crystal	space group	method	magnetization M [μ_B/atom]
rhombohedral N2O3VZr4	R-3m	PBEsol	0.20
orthorhombic Co2Rh3Ru3	Pmm2	SCAN+rVV10	0.57